DFT results

Ga$_7$AlTe$_8$ (P3m1), lattice parameters set to Ga$_7$AlSe$_8$ values | r2SCAN+D3(BJ) | mean nearest-neighbor separation: 2.458 Å | Te-site bond length averaged over the 3 nearest neighbours: 2.558 Å
Ag$_8$Tl (I4/mmm) | r²SCAN (remark: doubtful: the k-mesh, or the interpolation on it, may be too coarse) | mean nearest-neighbor separation: 2.879 Å | cell parameter a: 8.813 Å | cell length c: 4.199 Å
TaS$_2$ (Fmm2), lattice parameters set to CrS$_2$ values | rev-vdW-DF2 | mean nearest-neighbor separation: 2.417 Å | Ta-site bond length averaged over the 6 nearest neighbours: 2.419 Å
Ca$_2$NbO$_3$ (C2/m) | r²SCAN (remark: doubtful: the cells may be in different spin or electronic states, so their differences needn't come from the stated change) | mean nearest-neighbor separation: 2.298 Å | cell parameter a: 5.596 Å | lattice constant b: 10.23 Å | cell length c: 3.152 Å | Nb-site bond length averaged over the 6 nearest neighbours: 2.296 Å
Sn$_2$MnTe$_4$ (C2/m), uud spin arrangement | GGA-PBEsol | mean nearest-neighbor separation: 2.814 Å
cubic perovskite KMnCl$_3$, (111) in-plane biaxial strain of -3%, no out-of-plane cell relaxation | HSE | mean nearest-neighbor separation: 2.667 Å | shortest Cl–X distance (X in the first shell): 2.470 Å | maximum distance from Cl to its first-shell neighbors: 2.470 Å
HfZr$_3$Co$_4$Pt$_4$In$_4$ (P-43m), noncoplanar tetrahedral spin state | GGA-PBEsol | mean nearest-neighbor separation: 2.766 Å
Ta$_4$Ru$_2$NiAl$_9$ (P4mm), (001) in-plane biaxial strain of -4.5%, no out-of-plane cell relaxation | r²SCAN | mean nearest-neighbor separation: 2.623 Å | shortest Ta–X distance (X in the first shell): 2.603 Å | maximum distance from Ta to its first-shell neighbors: 2.842 Å
Hf$_2$Ir$_2$CoNiAl$_2$ (P-4m2), uniaxially strained by +2% along [100], zero transverse strain | r²SCAN | mean nearest-neighbor separation: 2.673 Å | shortest Ni–X distance (X in the first shell): 2.672 Å | maximum distance from Ni to its first-shell neighbors: 2.737 Å
HfS$_2$ (P-3m1), lattice parameters set to HfSe$_2$ values | r2SCAN+D3(BJ) | mean nearest-neighbor separation: 2.567 Å | S-site bond length averaged over the 3 nearest neighbours: 2.567 Å
Hf$_3$Pt$_5$ (Pbam), lattice parameters set to Hf$_3$Rh$_5$ values | r²SCAN | mean nearest-neighbor separation: 2.694 Å | average distance from the Pt site to its first coordination shell: 2.865 Å
chalcopyrite AgTlTe$_2$, lattice parameters set to AgInTe$_2$ values | r²SCAN | mean nearest-neighbor separation: 2.779 Å | Tl-site bond length averaged over the 4 nearest neighbours: 2.867 Å
TiMo$_7$ (Cmmm), (100) in-plane biaxial strain of -3%, no out-of-plane cell relaxation | r²SCAN | mean nearest-neighbor separation: 2.664 Å | shortest Mo–X distance (X in the first shell): 2.655 Å | maximum distance from Mo to its first-shell neighbors: 2.692 Å
SnO (Pmn2$_1$), strained +1.8% in shear between [001] and [010] | r2SCAN+D3(BJ) | mean nearest-neighbor separation: 2.121 Å | shortest Sn–X distance (X in the first shell): 2.121 Å | maximum distance from Sn to its first-shell neighbors: 2.133 Å
CoPd (Pm-3m), lattice parameters set to CoNi values | GGA-PBEsol | mean nearest-neighbor separation: 2.398 Å | Pd-site bond length averaged over the 8 nearest neighbours: 2.398 Å
orthorhombic tridymite (SiO$_2$) (C222$_1$), uniaxially strained by +2% along [100], zero transverse strain | GGA-PBEsol | mean nearest-neighbor separation: 1.614 Å | shortest Si–X distance (X in the first shell): 1.608 Å | maximum distance from Si to its first-shell neighbors: 1.622 Å